First-principles data

[Zn(C2H2N3)(H2O)5]⁺ in aqueous solution, octahedral, singlet, ligand bound by 1 ring N; ligand, in any protonation state: 1,2,4-triazole by ωB97M-V/SMD//B3LYP-D4 with no outer waters → Zn–N(ring) Wiberg bond index 0.20, smallest Wiberg bond order among the Zn–OH2 bonds 0.09, maximum zinc–water bond order (Wiberg) 0.11